Simulation summary

At the PBEsol on HSE06 geometries level, P on N's site in wurtzite GaN (P63mc) (charge +1, spin 1/2, about C1 symmetry, nucleus: N with 4 Ga at 1.93 to 1.97 Å, 3.2 Å from the atom with the most spin) shows a ¹⁴N isotropic hyperfine coupling constant of 3.54 MHz, a ¹⁴N anisotropic hyperfine constant b (A∥ = a + 2b) of 3.36 MHz and a Voronoi spin population of the atom of 0.065 electrons.
According to DD-PBE0 on HSE06 geometries, the P–P complex (PSi–PSi) in β-silicon nitride (P6₃/m, No. 176) (charge -1, spin 1/2, about C1 symmetry, nucleus: N with 2 Si at 1.64 Å, 2.45 Å from the atom with the most spin) (remark: this charge is never the stable one) has a ¹⁴N isotropic hyperfine coupling constant of 35.6 MHz, a ¹⁴N anisotropic hyperfine constant b (A∥ = a + 2b) of 4.49 MHz, a ¹⁴N quadrupole coupling constant e²qQ/h of -1.36 MHz and a Voronoi spin population of the atom of 0.102 electrons.